First-principles data

Experiment gives CdS (hexagonal, P63mc) a Poisson's ratio of 0.38 (293 K, polycrystal average from single-crystal data) and a Debye temperature of 215 K. Experiment gives CdS (hexagonal, point group 6mm, P63mc) a transverse speed of sound of 1800 m/s (single crystal, shear mode). Experiment gives CdS (wurtzite, P63mc) a longitudinal speed of sound of 4.24 km/s. We ran PET-OMAD-S (machine-learned potential) on CdS (P63mc, #186) and found that its elastic tensor component C44 is 14.21 GPa, its isotropic Poisson ratio (VRH) is 0.375, its aggregate compressional wave velocity V_P is 4.117 km s⁻¹, its S-wave velocity of the polycrystalline material is 1.839 km s⁻¹ and its Debye temperature from elastic wave velocities is 212.0 K.